gas-phase reaction HfCpCl3 + Si(NH2)(OSiH3)3 → Hf(NHSi(OSiH3)3)CpCl2 + HCl, second reactant: a molecular model of an amino group on oxide; surface modeled: silicon oxynitride
functional: transition-state theory with Eckart tunneling on PW6B95-D3(BJ)//ωB97X-D3(BJ)
remark: not checked against measurements; another of the model's groups binds in the highest saddle, which may lie too low
log10 of the high-pressure-limit rate constant (cm³ molecule⁻¹ s⁻¹) at 100 °C: -22.6
log10 of the high-pressure-limit rate constant (cm³ molecule⁻¹ s⁻¹) at 200 °C: -21.8
log10 of the high-pressure-limit rate constant (cm³ molecule⁻¹ s⁻¹) at 300 °C: -21.3
log10 of the high-pressure-limit rate constant (cm³ molecule⁻¹ s⁻¹) at 400 °C: -20.9

the gas-phase reaction Hf(MeCp)2(CH3)2 + Si(NH2)4 → Hf(MeCp)(CH3)2(NH2) + Si(NH2)3(cyclo[C(CH3)CHCHCHCH]), second reactant: a molecular model of an amino group; surface modeled: silicon nitride
functional: transition-state theory with Eckart tunneling on PW6B95-D3(BJ)//ωB97X-D3(BJ)
remark: not checked against measurements; another of the model's groups binds in the highest saddle, which may lie too low
log10 of the high-pressure-limit rate constant (cm³ molecule⁻¹ s⁻¹) at 100 °C: -40.0
log10 of the high-pressure-limit rate constant (cm³ molecule⁻¹ s⁻¹) at 200 °C: -35.1
log10 of the high-pressure-limit rate constant (cm³ molecule⁻¹ s⁻¹) at 300 °C: -31.8
log10 of the high-pressure-limit rate constant (cm³ molecule⁻¹ s⁻¹) at 400 °C: -29.5